CNTi2 (R-3m), neutral N vacancy, 32-atom cell, from the pure elements / PBEsol / E_form: 2.95 eV
BGaInP3 (P3m1), neutral B vacancy, 24-atom cell, from the pure elements / PBEsol (remark: doubtful) / E_form: 0.94 eV
AlGa3In4N8 (Cm), neutral In vacancy (site 1 of 4), 32-atom cell, from the pure elements / r2SCAN (remark: doubtful: it includes the strain energy of another functional's geometry) / E_form: 6.28 eV
AlGaN2 (Cm), neutral Al-on-Ga antisite (site 1 of 3), 48-atom cell, from the pure elements / PBE / E_form: -1.86 eV
Ga6Te3SeS2, neutral S vacancy in a sheet, 36-atom cell, from the pure elements / PW91 (remark: doubtful: it includes the strain energy of another functional's geometry) / E_form: 3.11 eV
Ge2SiSn (R3m), neutral Sn vacancy, 28-atom cell, from the pure elements / PET-MAD-S 1.6 (machine-learned potential) / E_form: 2.24 eV
phenacite-type Ge3N4, neutral N vacancy (site 2 of 2), 28-atom cell, N-rich / SevenNet-l3i5 (machine-learned potential) / E_form: 1.80 eV
MoS3TeW (P3m1), neutral S interstitial, 36-atom cell, from the pure elements / PBE (remark: doubtful: it includes the strain energy of another functional's geometry) / E_form: 2.89 eV